1. TiCu4 in I4/m: r²SCAN density of states within about 0.2 eV of the Fermi level 0.483 states/eV per atom
2. ordered Ta0.5Nb0.5S in P-31m: PET-OMat-S (machine-learned potential) transverse speed of sound in a polycrystal 3.379 km/s, elastic Debye temperature 448.5 K
3. ZrV3Co2 in Fmm2: GGA-PBEsol bulk modulus 191 GPa
4. SnCdZnO3 in P-3m1: r2SCAN+rVV10 calculated band gap 0.00 eV